MoNiP (P-62m) | r²SCAN | mean Bader charge (Mo) 0.81 e | mean Bader charge (Ni) -0.01 e | mean Bader charge (P) -0.80 e
delafossite AgRhO2 (R-3m) | r²SCAN | mean Bader charge (Ag) 0.51 e | mean Bader charge (Rh) 1.38 e | mean Bader charge (O) -0.94 e